DFT results

YInGa4N6 (Cm)
functional: GGA-PBE
CBM effective mass: 0.16 m₀

ordered Al0.5Ga0.5N (P3m1), -1.5% axial strain in the [1-100] direction
functional: WC
CBM effective mass: 0.23 m₀